First-principles data

## Mg2CrMn2O8 (space group No. 31)
PBE+U results
net magnetic moment: 0.6 μB/atom

## SrTlNiF6 (space group No. 163)
PBE+U results
net magnetic moment: 0.0 μB/atom

## Cu6RuPdN2 (space group No. 123)
GGA-PBE results
net magnetic moment: 0.2 μB/atom

## rutile-type VF2
HSE results
net magnetic moment: 1.0 μB/atom

## VSe2, sheet, -0.5% uniaxial strain along a shortest lattice vector
optB88-vdW results
remark: not the ground state; doubtful
net magnetic moment: 0.1 μB/atom

## Al3V2As3 (space group No. 155), FM ordering
GGA-PBE results
net magnetic moment: 0.3 μB/atom

## CoCu3Al6 (space group P3m1)
GGA-PBE results
net magnetic moment: 0.0 μB/atom

## VW2MoSe8 (space group No. 156)
GGA-PBE results
net magnetic moment: 0.1 μB/atom